formula & symmetry & method & number of 5d electrons per cerium atom in filled states & occupied Ce 5d band center relative to the valence band maximum [eV] & number of 4f electrons per cerium atom in filled states & occupied Ce 4f band center relative to the valence band maximum [eV] & number of 5d electrons per platinum atom in filled states & occupied Pt 5d band center relative to the valence band maximum [eV] \\
\hline
Sr2CePtO6 & C2/m & r2SCAN & 1.6 & -3.55 & 1.0 & -1.96 & 7.5 & -3.62 \\